First-principles data

* MgZn3O4 (Amm2): DFT-PBE lattice parameter a 3.294 Å, lattice parameter b 7.929 Å, lattice constant c 7.903 Å, volumetric mass density 4.576 g/cm3, mean nearest-neighbour distance 1.970 Å, average bond length from Mg to its 4 closest atoms 1.986 Å
* cubic silicon diphosphide, point defect Sb<sub>Si</sub>, 1 out of 8: DFT-PBEsol lattice parameter a 5.774 Å, avg. dopant–NN distance (6 neighbors) 2.602 Å, relative change in volume per atom 3.981 %
* Hf3CN2 (P2/m), H substituting for N (site 1 of 3), 1 in 8: DFT-PBEsol lattice parameter a 5.544 Å, lattice parameter b 3.207 Å, lattice constant c 7.832 Å, avg. dopant–NN distance (6 neighbors) 2.304 Å, relative change in volume per atom -0.158 %
* monoclinic As<sub>4</sub>I<sub>3</sub>P<sub>3</sub> (#8): PBE+D3(BJ) lattice parameter a 15.37 Å, lattice parameter b 3.785 Å, lattice constant c 8.750 Å, volumetric mass density 5.053 g/cm3, mean nearest-neighbour distance 2.559 Å, lattice angle β of the conventional cell 93.30 degrees
* InGaAl2O6 (Cm), Ge substituting for Al (6-fold site), 1 in 6: DFT-PBEsol lattice parameter a 12.45 Å, lattice parameter b 3.098 Å, lattice constant c 5.898 Å, avg. dopant–NN distance (6 neighbors) 2.060 Å, relative change in volume per atom 2.361 %
* TaNbCS (Imm2): DFT-PBEsol lattice parameter a 3.041 Å, lattice parameter b 3.148 Å, lattice constant c 10.99 Å, volumetric mass density 10.03 g/cm3, mean nearest-neighbour distance 2.319 Å, minimum atomic pair distance r<sub>min</sub> 2.247 Å
* monoclinic ordered Ge<sub>0.625</sub>Si<sub>0.375</sub> (#8), point defect B<sub>Si</sub> (site 3 of 3), 1 out of 12: DFT-PBEsol lattice parameter a 13.00 Å, lattice parameter b 3.909 Å, lattice constant c 6.781 Å, avg. dopant–NN distance (4 neighbors) 2.126 Å, relative change in volume per atom -2.684 %
* orthorhombic RuSeTe (#31): DFT-PBEsol lattice parameter a 3.893 Å, lattice parameter b 6.163 Å, lattice constant c 5.057 Å, volumetric mass density 8.421 g/cm3, mean nearest-neighbour distance 2.500 Å, minimum atomic pair distance r<sub>min</sub> 2.463 Å
* Si9Ge3N16 (P1): DFT-PBEsol lattice parameter a 5.707 Å, lattice parameter b 7.878 Å, lattice constant c 7.897 Å
* HfTaSe3Te (Pm): r2SCAN+D3(BJ) lattice parameter a 6.336 Å, lattice parameter b 3.651 Å, lattice constant c 12.78 Å
* InGa5N6 (R3), C substituting for N (site 2 of 4), 1 in 12: DFT-PBE lattice parameter a 5.687 Å, lattice constant c 16.10 Å, avg. dopant–NN distance (4 neighbors) 2.020 Å, relative change in volume per atom 0.816 %
* cubic ordered InAs<sub>0.75</sub>P<sub>0.25</sub> (#215), point defect Se<sub>P</sub>, 1 out of 4: DFT-PBE lattice parameter a 6.168 Å, avg. dopant–NN distance (4 neighbors) 2.804 Å, relative change in volume per atom 1.672 %